Formula & Case & Method & Remark & E_a from the adsorbed reactant [eV] \\
\hline
formation of 2 H* from surface-bound H2 on the (10-15) facet of Ru with C2H5 already adsorbed at an areal density of 5.9 nm⁻² & 1.35 nm² cell & RPBE//rev-vdW-DF2 & the layer rearranges into a lower form than its reference; it may split as it lands; the barrier may be too high, as the path starts above the reactants' lowest state; counts from the reactant's rearranged layer; the top may be too high, as its layer is in a higher form than the reactant's; the search may have missed a lower arrangement of the layer & 0.80 \\
the reaction SiHF2* → SiF2* + H* on Mo(321) & - & rev-vdW-DF2 & this method missed its lab check & 0.15 \\